interstitial carbon near the 4H-SiC(1-100)/SiO₂ interface (0.9 Å into the 4H-SiC from interface 1, bonded to 3 C at charge +2, bonded to 3 C + 1 Si at charge -2) was studied in HSE06 (remark: one site in one model; shallow levels aren't counted; includes a wider rearrangement of the stack; the defect moves or rebonds away from this site), where its stable charge with the Fermi level at the VBM of 4H-SiC equals 2 e and its stable charge with the Fermi level at the CBM of 4H-SiC equals -1 e.